Calculated properties

Formula; Space group; Case; Functional; Result
monoclinic Ir₄Si₅; P2₁/m, monoclinic; antimony substitutional on iridium (next to 3 Ir and 7 Si), 1 out of 16; r²SCAN; "lattice parameter along the a axis 5.880 Å; cell length b 3.726 Å; c-axis lattice parameter 12.37 Å; average bond length at the dopant site (10 nearest neighbors) 2.764 Å; relative change in mean atomic volume 2.320 %"
ZrNbBi; Fmmm; -; r²SCAN; "lattice parameter along the a axis 5.994 Å; cell length b 6.001 Å; c-axis lattice parameter 15.01 Å; D_calc 9.675 g cm⁻³; average nearest-neighbor distance 3.001 Å; average distance d_avg from Bi to the 9 nearest atoms 3.010 Å"